Computed values

## amorphous InGaZnO_x (In/Ga/Zn molar ratio 1/3/6), O atom (neighbours Zn at 1.91 Å (which has 4 O), Zn at 1.95 Å (4 O), Zn at 2.08 Å (5 O), In at 2.15 Å (5 O); 4.81 Å from the defect) at interstitial H (charge 0; as H on metal; nearest metals Zn at 1.7 Å, Zn at 1.7 Å, Zn at 2.6 Å, Zn at 3.3 Å and Ga at 3.4 Å)
HSE06 on r²SCAN geometries results
remark: a learned potential made the glass; the structure isn't a minimum in HSE06; this form is never the stable one in HSE06
isotropic ¹⁷O hyperfine coupling: -14.6 MHz
principal ¹⁷O hyperfine value (smallest in size): 2.7 MHz
principal ¹⁷O hyperfine value (middle in size): 2.9 MHz
principal ¹⁷O hyperfine value (largest in size): -49.3 MHz

## amorphous GaZnO_x (Ga/Zn = 1/1), O atom (neighbours Ga at 1.90 Å (which has 3 O), Zn at 1.96 Å (4 O), Zn at 1.97 Å (4 O), Zn at 2.13 Å (3 O); 2.84 Å from the defect) at an O vacancy holding one H (charge 0; as H on metal; the missing O was bonded to 2 Ga and 2 Zn; nearest metals Ga at 1.6 Å, Ga at 1.7 Å, Zn at 2.1 Å, Zn at 2.4 Å and Zn at 2.9 Å)
LAK on r²SCAN geometries results
remark: not checked against measurements; a learned potential made the glass; this form is never the stable one in HSE06
isotropic ¹⁷O hyperfine coupling: -108 MHz
principal ¹⁷O hyperfine value (smallest in size): -95.0 MHz
principal ¹⁷O hyperfine value (middle in size): -95.0 MHz
principal ¹⁷O hyperfine value (largest in size): -135 MHz

## amorphous InZnO_x (In/Zn = 2/1), O atom (neighbours Zn at 1.98 Å (which has 4 O), In at 2.08 Å (4 O), In at 2.11 Å (6 O), In at 2.57 Å (5 O); 2.68 Å from the defect) at an O vacancy holding two H (charge +1; as two H on metals; the missing O was bonded to 2 In and 2 Zn; nearest metals Zn at 2.1 Å, In at 2.3 Å, In at 2.5 Å, In at 3.0 Å and Zn at 3.3 Å)
HSE06 on r²SCAN geometries results
remark: a learned potential made the glass; the structure isn't a minimum in HSE06; this form is never the stable one in HSE06
isotropic ¹⁷O hyperfine coupling: -5.1 MHz
principal ¹⁷O hyperfine value (smallest in size): 9.4 MHz
principal ¹⁷O hyperfine value (middle in size): 9.7 MHz
principal ¹⁷O hyperfine value (largest in size): -34.2 MHz

## amorphous InGaZnO_x (In/Ga/Zn molar ratio 1/4/1), O atom (neighbours Ga at 1.93 Å (which has 5 O), Ga at 1.96 Å (3 O), In at 2.19 Å (5 O); 2.74 Å from the defect) at an O vacancy holding two H (charge +1; as H2; the missing O was bonded to 3 Ga; nearest metals Ga at 1.9 Å, Ga at 2.4 Å, Ga at 2.8 Å, Ga at 3.0 Å and Ga at 3.2 Å)
LAK on r²SCAN geometries results
remark: not checked against measurements; a learned potential made the glass; this form is never the stable one in HSE06
isotropic ¹⁷O hyperfine coupling: -68.9 MHz
principal ¹⁷O hyperfine value (smallest in size): -58.9 MHz
principal ¹⁷O hyperfine value (middle in size): -59.3 MHz
principal ¹⁷O hyperfine value (largest in size): -88.5 MHz

## amorphous InGaZnO_x (In/Ga/Zn molar ratio 5/1/6), O atom (neighbours Zn at 1.89 Å (which has 3 O), Zn at 2.03 Å (4 O), Zn at 2.05 Å (4 O), In at 2.08 Å (5 O); 3.24 Å from the defect) at an O vacancy (charge +1; the missing O was bonded to 1 In, 1 Ga and 2 Zn; nearest metals Zn at 1.8 Å, Zn at 1.8 Å, In at 2.6 Å, Ga at 2.9 Å and Zn at 3.5 Å)
HSE06 on r²SCAN geometries results
remark: not checked against measurements; a learned potential made the glass; it may ionize in a larger cell; this form is never the stable one in HSE06
isotropic ¹⁷O hyperfine coupling: -40.1 MHz
principal ¹⁷O hyperfine value (smallest in size): -34.7 MHz
principal ¹⁷O hyperfine value (middle in size): -35.1 MHz
principal ¹⁷O hyperfine value (largest in size): -50.5 MHz

## amorphous InGaZnO_x (In/Ga/Zn molar ratio 2/1/3), O atom (neighbours Ga at 1.81 Å (which has 3 O), In at 2.12 Å (6 O), Ga at 2.12 Å (5 O); 5.46 Å from the defect) at an O vacancy holding one H (charge 0; as H on metal; the missing O was bonded to 1 In and 3 Zn; nearest metals Zn at 1.9 Å, Zn at 2.2 Å, In at 2.2 Å, Zn at 2.4 Å and Zn at 3.2 Å)
r2SCAN results
remark: not checked against measurements; a learned potential made the glass; it may ionize in a larger cell; this form is never the stable one in HSE06
isotropic ¹⁷O hyperfine coupling: -41.7 MHz
principal ¹⁷O hyperfine value (smallest in size): -29.1 MHz
principal ¹⁷O hyperfine value (middle in size): -29.7 MHz
principal ¹⁷O hyperfine value (largest in size): -66.2 MHz

## amorphous InGaZnO4 of low density (5.24 g/cm³), O atom (neighbours Ga at 1.93 Å (which has 5 O), In at 2.15 Å (4 O), In at 2.19 Å (6 O), In at 2.21 Å (5 O); 3.16 Å from the defect) at an O vacancy (charge +1; the missing O was bonded to 1 In, 1 Ga and 1 Zn; nearest metals In at 2.3 Å, Zn at 2.6 Å, Zn at 2.8 Å, Ga at 2.9 Å and In at 3.1 Å)
r2SCAN results
remark: not checked against measurements; a learned potential made the glass; it may ionize in a larger cell; this form is never the stable one in HSE06
isotropic ¹⁷O hyperfine coupling: -88.0 MHz
principal ¹⁷O hyperfine value (smallest in size): -80.0 MHz
principal ¹⁷O hyperfine value (middle in size): -80.0 MHz
principal ¹⁷O hyperfine value (largest in size): -104 MHz

## amorphous InGaZnO_x (In/Ga/Zn molar ratio 1/3/2), O atom (neighbours Ga at 1.90 Å (which has 4 O), Zn at 2.07 Å (3 O), In at 2.08 Å (6 O), In at 2.42 Å (5 O); 3.24 Å from the defect) at an O vacancy (charge +1; the missing O was bonded to 2 In, 1 Ga and 1 Zn; nearest metals In at 2.1 Å, Zn at 2.2 Å, In at 2.4 Å, Ga at 3.0 Å and Zn at 3.1 Å)
HSE06 on r²SCAN geometries results
remark: not checked against measurements; a learned potential made the glass; this form is never the stable one in HSE06
isotropic ¹⁷O hyperfine coupling: -90.0 MHz
principal ¹⁷O hyperfine value (smallest in size): -80.0 MHz
principal ¹⁷O hyperfine value (middle in size): -80.0 MHz
principal ¹⁷O hyperfine value (largest in size): -109 MHz

## amorphous InGaZnO_x (In/Ga/Zn molar ratio 1/2/1), O atom (neighbours Zn at 2.05 Å (which has 4 O), Zn at 2.07 Å (4 O), In at 2.15 Å (4 O), In at 2.17 Å (5 O); 2.92 Å from the defect) at an O vacancy (charge +1; the missing O was bonded to 3 In and 1 Ga; nearest metals In at 2.4 Å, In at 2.4 Å, In at 2.6 Å, Ga at 2.9 Å and Zn at 3.1 Å)
HSE06 on r²SCAN geometries results
remark: not checked against measurements; a learned potential made the glass; it may ionize in a larger cell; this form is never the stable one in HSE06
isotropic ¹⁷O hyperfine coupling: -105 MHz
principal ¹⁷O hyperfine value (smallest in size): -90.0 MHz
principal ¹⁷O hyperfine value (middle in size): -91.0 MHz
principal ¹⁷O hyperfine value (largest in size): -134 MHz

## amorphous InGaO_x (In/Ga = 1/1), O atom (neighbours Ga at 1.84 Å (which has 4 O), Ga at 1.87 Å (4 O), In at 2.16 Å (5 O); 2.34 Å from the defect) at interstitial H (charge 0; as H on metal; nearest metals Ga at 1.9 Å, Ga at 2.5 Å, In at 2.7 Å, Ga at 2.7 Å and In at 2.7 Å)
HSE06 on r²SCAN geometries results
remark: a learned potential made the glass; this form is never the stable one in HSE06
isotropic ¹⁷O hyperfine coupling: -30.4 MHz
principal ¹⁷O hyperfine value (smallest in size): -19.4 MHz
principal ¹⁷O hyperfine value (middle in size): -19.4 MHz
principal ¹⁷O hyperfine value (largest in size): -52.5 MHz

## amorphous GaZnO_x (Ga/Zn = 5/1), O atom (neighbours Ga at 1.84 Å (which has 4 O), Ga at 1.89 Å (5 O), Ga at 2.03 Å (5 O); H at 1.88 Å; 1.88 Å from the defect) at interstitial H (charge 0; as H on metal; nearest metals Ga at 2.0 Å, Ga at 2.4 Å, Ga at 2.9 Å, Ga at 3.0 Å and Ga at 3.0 Å)
r2SCAN results
remark: a learned potential made the glass; this form is never the stable one in HSE06
isotropic ¹⁷O hyperfine coupling: -81.0 MHz
principal ¹⁷O hyperfine value (smallest in size): -57.0 MHz
principal ¹⁷O hyperfine value (middle in size): -58.0 MHz
principal ¹⁷O hyperfine value (largest in size): -128 MHz

## amorphous GaZnO_x (Ga/Zn = 2/1), O atom (neighbours Ga at 1.83 Å (which has 5 O), Ga at 1.83 Å (3 O), Zn at 1.97 Å (3 O); 2.46 Å from the defect) at an O vacancy holding two H (charge +1; as two H on metals; the missing O was bonded to 2 Ga and 1 Zn; nearest metals Zn at 1.8 Å, Ga at 1.9 Å, Ga at 2.2 Å, Ga at 3.0 Å and Ga at 3.3 Å)
HSE06 on r²SCAN geometries results
remark: a learned potential made the glass; the structure isn't a minimum in HSE06; this form is never the stable one in HSE06
isotropic ¹⁷O hyperfine coupling: -28.8 MHz
principal ¹⁷O hyperfine value (smallest in size): -19.7 MHz
principal ¹⁷O hyperfine value (middle in size): -20.2 MHz
principal ¹⁷O hyperfine value (largest in size): -46.4 MHz

## amorphous In-Ga-Zn oxide (In:Ga:Zn = 2:3:1), O atom (neighbours Ga at 1.86 Å (which has 4 O), In at 2.13 Å (6 O), In at 2.18 Å (5 O); 3.17 Å from the defect) at an O vacancy (charge +1; the missing O was bonded to 1 In, 2 Ga and 1 Zn; nearest metals Ga at 1.8 Å, Ga at 2.3 Å, In at 2.3 Å, Zn at 2.8 Å and Ga at 3.4 Å)
HSE06 on r²SCAN geometries results
remark: not checked against measurements; a learned potential made the glass; this form is never the stable one in HSE06
isotropic ¹⁷O hyperfine coupling: -24.8 MHz
principal ¹⁷O hyperfine value (smallest in size): -14.9 MHz
principal ¹⁷O hyperfine value (middle in size): -15.1 MHz
principal ¹⁷O hyperfine value (largest in size): -44.3 MHz

## amorphous Ga2O3, O atom (neighbours Ga at 1.89 Å (which has 3 O), Ga at 1.91 Å (5 O), Ga at 2.22 Å (5 O), Ga at 2.32 Å (5 O); 3.08 Å from the defect) at an O vacancy holding one H (charge 0; as H on metal; the missing O was bonded to 3 Ga; nearest metals Ga at 1.7 Å, Ga at 1.8 Å, Ga at 2.1 Å, Ga at 3.4 Å and Ga at 3.4 Å)
HSE06 on r²SCAN geometries results
remark: not checked against measurements; a learned potential made the glass; this form is never the stable one in HSE06
isotropic ¹⁷O hyperfine coupling: -36.5 MHz
principal ¹⁷O hyperfine value (smallest in size): -22.4 MHz
principal ¹⁷O hyperfine value (middle in size): -22.5 MHz
principal ¹⁷O hyperfine value (largest in size): -64.7 MHz

## amorphous In-Zn oxide (In:Zn = 1:2), O atom (neighbours Zn at 2.00 Å (which has 4 O), Zn at 2.10 Å (4 O), In at 2.13 Å (5 O), In at 2.24 Å (6 O); 2.61 Å from the defect) at interstitial H (charge 0; as H on metal; nearest metals Zn at 1.7 Å, Zn at 1.8 Å, Zn at 2.5 Å, Zn at 3.1 Å and In at 3.3 Å)
r2SCAN results
remark: a learned potential made the glass; the structure isn't a minimum in HSE06; this form is never the stable one in HSE06
isotropic ¹⁷O hyperfine coupling: -13.7 MHz
principal ¹⁷O hyperfine value (smallest in size): -1.2 MHz
principal ¹⁷O hyperfine value (middle in size): -1.5 MHz
principal ¹⁷O hyperfine value (largest in size): -38.3 MHz

## amorphous InGaO_x (In/Ga = 1/5), O atom (neighbours Ga at 1.86 Å (which has 4 O), Ga at 1.89 Å (5 O), Ga at 1.89 Å (4 O); H at 2.23 Å; 2.23 Å from the defect) at interstitial H (charge 0; as H on metal; nearest metals Ga at 2.1 Å, Ga at 2.1 Å, Ga at 2.6 Å, Ga at 3.0 Å and Ga at 3.1 Å)
LAK on r²SCAN geometries results
remark: a learned potential made the glass; this form is never the stable one in HSE06
isotropic ¹⁷O hyperfine coupling: -37.1 MHz
principal ¹⁷O hyperfine value (smallest in size): -23.0 MHz
principal ¹⁷O hyperfine value (middle in size): -23.2 MHz
principal ¹⁷O hyperfine value (largest in size): -65.2 MHz